{"formula": "isolated neutral Nb–Re diatomic system", "case": "niobium projectile, rhenium target at rest, energies in the laboratory system, classical scattering by the repulsive branch of the lowest state identified", "xc": "scalar-relativistic r2SCAN", "remark": "not checked against measurements", "S_n(E = 150 eV) [eV Å²]": 310, "S_n(E = 450 eV) [eV Å²]": 640, "S_n(E = 1499 eV) [eV Å²]": 1270, "S_n(E = 4497 eV) [eV Å²]": 2140}
{"formula": "an isolated pair of neutral Ca and In atoms", "case": "lowest electronic state found, classical scattering by the repulsive part of the potential, Ca striking In at rest, by laboratory energy", "xc": "scalar-relativistic r2SCAN", "remark": "not checked against measurements", "S_n(E = 135 eV) [eV Å²]": 236, "S_n(E = 405 eV) [eV Å²]": 414, "S_n(E = 1349 eV) [eV Å²]": 724, "S_n(E = 4047 eV) [eV Å²]": 1090}
{"formula": "isolated neutral S–Ca diatomic system", "case": "sulfur projectile, calcium target at rest, energies in the laboratory system, classical scattering by the repulsive branch of the lowest state identified", "xc": "scalar-relativistic r2SCAN", "remark": "not checked against measurements", "S_n(E = 180 eV) [eV Å²]": 300, "S_n(E = 540 eV) [eV Å²]": 523, "S_n(E = 1800 eV) [eV Å²]": 769, "S_n(E = 5400 eV) [eV Å²]": 1000}
{"formula": "isolated neutral V–Ag diatomic system", "case": "silver projectile, vanadium target at rest, energies in the laboratory system, classical scattering by the repulsive branch of the lowest state identified", "xc": "scalar-relativistic r2SCAN", "remark": "not checked against measurements", "S_n(E = 312 eV) [eV Å²]": 547, "S_n(E = 935 eV) [eV Å²]": 1020, "S_n(E = 3117 eV) [eV Å²]": 1880, "S_n(E = 9352 eV) [eV Å²]": 2940}
{"formula": "an isolated pair of neutral Sr and Pb atoms", "case": "lowest electronic state found, classical scattering by the repulsive part of the potential, Sr striking Pb at rest, by laboratory energy", "xc": "scalar-relativistic r2SCAN", "remark": "not checked against measurements", "S_n(E = 142 eV) [eV Å²]": 344, "S_n(E = 427 eV) [eV Å²]": 645, "S_n(E = 1423 eV) [eV Å²]": 1220, "S_n(E = 4269 eV) [eV Å²]": 1990}
{"formula": "an isolated pair of neutral N and Ca atoms", "case": "lowest electronic state found, classical scattering by the repulsive part of the potential, N striking Ca at rest, by laboratory energy", "xc": "scalar-relativistic r2SCAN", "remark": "not checked against measurements", "S_n(E = 135 eV) [eV Å²]": 104}
{"formula": "isolated neutral Mg–Cu diatomic system", "case": "magnesium projectile, copper target at rest, energies in the laboratory system, classical scattering by the repulsive branch of the lowest state identified", "xc": "scalar-relativistic r2SCAN", "remark": "not checked against measurements", "S_n(E = 138 eV) [eV Å²]": 155, "S_n(E = 415 eV) [eV Å²]": 278, "S_n(E = 1382 eV) [eV Å²]": 443, "S_n(E = 4147 eV) [eV Å²]": 609}
{"formula": "isolated neutral Ca–I diatomic system", "case": "calcium projectile, iodine target at rest, energies in the laboratory system, classical scattering by the repulsive branch of the lowest state identified", "xc": "scalar-relativistic r2SCAN", "remark": "not checked against measurements", "S_n(E = 132 eV) [eV Å²]": 245, "S_n(E = 395 eV) [eV Å²]": 429, "S_n(E = 1316 eV) [eV Å²]": 706, "S_n(E = 3947 eV) [eV Å²]": 1050}
{"formula": "an isolated pair of neutral N and Se atoms", "case": "lowest electronic state found, classical scattering by the repulsive part of the potential, Se striking N at rest, by laboratory energy", "xc": "scalar-relativistic r2SCAN", "remark": "not checked against measurements", "S_n(E = 664 eV) [eV Å²]": 417, "S_n(E = 1991 eV) [eV Å²]": 720, "S_n(E = 6638 eV) [eV Å²]": 1100, "S_n(E = 19914 eV) [eV Å²]": 1450}
{"formula": "isolated neutral Y–Cd diatomic system", "case": "yttrium projectile, cadmium target at rest, energies in the laboratory system, classical scattering by the repulsive branch of the lowest state identified", "xc": "scalar-relativistic r2SCAN", "remark": "not checked against measurements", "S_n(E = 179 eV) [eV Å²]": 447, "S_n(E = 537 eV) [eV Å²]": 839, "S_n(E = 1791 eV) [eV Å²]": 1590, "S_n(E = 5373 eV) [eV Å²]": 2530}
{"formula": "isolated neutral He–Ar diatomic system", "case": "helium projectile, argon target at rest, energies in the laboratory system, classical scattering by the repulsive branch of the lowest state identified", "xc": "scalar-relativistic r2SCAN", "remark": "this method missed its lab check on noble gases' repulsion below 80 eV", "S_n(E = 110 eV) [eV Å²]": 23.3, "S_n(E = 330 eV) [eV Å²]": 30.9, "S_n(E = 1100 eV) [eV Å²]": 34.7, "S_n(E = 3301 eV) [eV Å²]": 30.2}
{"formula": "an isolated pair of neutral F and Ne atoms", "case": "lowest electronic state found, classical scattering by the repulsive part of the potential, Ne striking F at rest, by laboratory energy", "xc": "scalar-relativistic r2SCAN", "remark": "not checked against measurements", "S_n(E = 206 eV) [eV Å²]": 167, "S_n(E = 619 eV) [eV Å²]": 266, "S_n(E = 2062 eV) [eV Å²]": 394, "S_n(E = 6187 eV) [eV Å²]": 441}
{"formula": "isolated neutral Sc–I diatomic system", "case": "scandium projectile, iodine target at rest, energies in the laboratory system, classical scattering by the repulsive branch of the lowest state identified", "xc": "scalar-relativistic r2SCAN", "remark": "not checked against measurements", "S_n(E = 135 eV) [eV Å²]": 260, "S_n(E = 406 eV) [eV Å²]": 464, "S_n(E = 1354 eV) [eV Å²]": 772, "S_n(E = 4063 eV) [eV Å²]": 1170}
{"formula": "an isolated pair of neutral Ni and Xe atoms", "case": "lowest electronic state found, classical scattering by the repulsive part of the potential, Ni striking Xe at rest, by laboratory energy", "xc": "scalar-relativistic r2SCAN", "remark": "not checked against measurements", "S_n(E = 145 eV) [eV Å²]": 265, "S_n(E = 434 eV) [eV Å²]": 515, "S_n(E = 1447 eV) [eV Å²]": 964, "S_n(E = 4341 eV) [eV Å²]": 1530}
{"formula": "isolated neutral Ir–Bi diatomic system", "case": "bismuth projectile, iridium target at rest, energies in the laboratory system, classical scattering by the repulsive branch of the lowest state identified", "xc": "scalar-relativistic r2SCAN", "remark": "not checked against measurements", "S_n(E = 209 eV) [eV Å²]": 636, "S_n(E = 626 eV) [eV Å²]": 1280, "S_n(E = 2087 eV) [eV Å²]": 2510, "S_n(E = 6262 eV) [eV Å²]": 4350}
{"formula": "an isolated pair of neutral La and W atoms", "case": "lowest electronic state found, classical scattering by the repulsive part of the potential, La striking W at rest, by laboratory energy", "xc": "scalar-relativistic r2SCAN", "remark": "not checked against measurements", "S_n(E = 176 eV) [eV Å²]": 472, "S_n(E = 527 eV) [eV Å²]": 952, "S_n(E = 1756 eV) [eV Å²]": 1860, "S_n(E = 5267 eV) [eV Å²]": 3170}